{"compound": "Ru2CoCr", "space_group": "P4/mmm", "method": "r2SCAN", "formation energy per atom [eV atom⁻¹]": 0.1}
{"compound": "NiCr3As4", "space_group": "P2/m", "method": "r2SCAN", "formation energy per atom [eV atom⁻¹]": -0.3}
{"compound": "WMnCu6Se8", "space_group": "P-4m2", "method": "r2SCAN", "formation energy per atom [eV atom⁻¹]": -0.4}
{"compound": "Ca2Ge(PO4)2·2H2O", "space_group": "P-1", "method": "r2SCAN", "formation energy per atom [eV atom⁻¹]": -2.1}
{"compound": "HgZrI4", "space_group": "C2/c", "method": "r²SCAN+rVV10", "formation energy per atom [eV atom⁻¹]": -0.8}
{"compound": "Y3LaTe6", "space_group": "P2_1/m", "method": "r²SCAN+rVV10", "formation energy per atom [eV atom⁻¹]": -1.7}
{"compound": "NbPdCa2O6", "space_group": "P2_1/m", "method": "r2SCAN", "formation energy per atom [eV atom⁻¹]": -2.5}
{"compound": "SbF3", "space_group": "Ama2", "method": "r²SCAN+rVV10", "formation energy per atom [eV atom⁻¹]": -2.5, "expt.": "formation enthalpy = -915.5 kJ/mol (orthorhombic, 298 K)"}
{"compound": "Cu2TlK3F9", "space_group": "C2", "method": "r²SCAN+U", "formation energy per atom [eV atom⁻¹]": -2.4}
{"compound": "Ba4Ge2Bi5", "space_group": "P2/m", "method": "r²SCAN+rVV10", "formation energy per atom [eV atom⁻¹]": -0.8}
{"compound": "Hf6RuSn2", "space_group": "P-62m", "method": "r2SCAN", "formation energy per atom [eV atom⁻¹]": -0.4}
{"compound": "h-MnDyO3", "method": "r²SCAN+U", "formation energy per atom [eV atom⁻¹]": -3.1}
{"compound": "In3Ru2Ce2", "space_group": "Pnma", "method": "r2SCAN", "formation energy per atom [eV atom⁻¹]": -0.6}
{"compound": "Rb2GaB5O10·4H2O", "space_group": "C2221", "method": "r2SCAN", "formation energy per atom [eV atom⁻¹]": -1.9}
{"compound": "CrMn4Ru", "space_group": "C2", "method": "r2SCAN", "formation energy per atom [eV atom⁻¹]": 0.1}
{"compound": "SnZnAg6Ba2", "space_group": "R-3m", "method": "r2SCAN", "formation energy per atom [eV atom⁻¹]": -0.2}
{"compound": "Mn2P3O10", "space_group": "P2_1/m", "method": "r²SCAN+U", "formation energy per atom [eV atom⁻¹]": -2.4}
{"compound": "Cs2HgTl2Te2", "space_group": "C2/m", "method": "r²SCAN+rVV10", "formation energy per atom [eV atom⁻¹]": -0.6}
{"compound": "PtPd4Zr2", "space_group": "C2/m", "method": "r2SCAN", "formation energy per atom [eV atom⁻¹]": -0.8}
{"compound": "KAc2NpO8", "space_group": "P2/m", "method": "r2SCAN", "formation energy per atom [eV atom⁻¹]": -2.8}
{"compound": "ZnNi7Fe4", "space_group": "P-1", "method": "r2SCAN", "formation energy per atom [eV atom⁻¹]": -0.1}
{"compound": "Na2InPuI6", "space_group": "R3", "method": "r²SCAN+U", "formation energy per atom [eV atom⁻¹]": -1.3}
{"compound": "GaPd3Sb", "space_group": "P2_1/m", "method": "r2SCAN", "formation energy per atom [eV atom⁻¹]": -0.5}
{"compound": "Ca2Pt9Ga6", "space_group": "P6/mmm", "method": "r2SCAN", "formation energy per atom [eV atom⁻¹]": -0.8}